First-principles data

Compound	Symmetry	Functional	Remark	Ag2HgGeSSe3–Na2HgGeSSe3 mixing energy (Cm endmembers as reference) [meV/atom]
HgAgNaGeSSe3	#1	HSE12	doubtful: it includes the strain energy of another functional's geometry	0.449